Sn randomly substituted for Ta in Ta (space group Im-3m) (concentration of 3.0 per 100 host sites) was studied in LDA on PBEsol geometries, where its density of states at the Fermi level equals 1.2 states/(eV atom).
Within PBEsol + non-self-consistent spin-orbit coupling on rescaled r²SCAN geometries, an isolated [2-1-10] wire in vacuum, 1.18 nm in diameter, of niobium silicide NbSi2 (space group P6222) (wire stoichiometry Nb12Si24, 36 atoms in the 1D unit cell) (remark: partly reconstructed from the ideal cut; functionals differ widely on its moments; its moments gain little, and may vanish with more k-points; run without spin, though it may be magnetic) is found to have a density of states at the Fermi level of 0.391 states/(eV atom).
Within PBEsol on rescaled r²SCAN geometries, a freestanding (111) thin film (t = 0.49 nm) of intermetallic Nb3Al (space group Pm-3n) (7 atomic layers, symmetric Al termination) is found to have a density of states at the Fermi level of 0.961 states/(eV atom).
Within r²SCAN, an isolated [110] wire in vacuum, 0.42 nm in diameter, of Mo (space group Im-3m) (4-atom repeat unit) is found to have a density of states at the Fermi level of 0.841 states/(eV atom).
Within LDA on PBEsol geometries, randomly placed Ir atoms on Rh sites in Rh (space group Fm-3m) (25.0 per 100 lattice sites) is found to have a density of states at the Fermi level of 1.1 states/(eV atom).
Within r²SCAN, an isolated [110] wire in vacuum, 1.54 nm in diameter, of Nb (space group Im-3m) (48-atom repeat unit) (remark: magnetic here, unlike the bulk, perhaps spuriously; functionals differ widely on its moments; its moments gain little, and may vanish with more k-points) is found to have a density of states at the Fermi level of 1.21 states/(eV atom).
Within r²SCAN, a freestanding (110) thin film (t = 0.21 nm) of intermetallic PtAl2 (space group Fm-3m) (1-atom-thick layer) is found to have a density of states at the Fermi level of 0.567 states/(eV atom).
Randomly placed Mo atoms on Ni sites in NiAl (space group Pm-3m) (2.8 per 100 lattice sites, or 6% of the Ni sites) was studied in GGA-PBEsol, where its density of states at the Fermi level equals 0.43 states/(eV atom).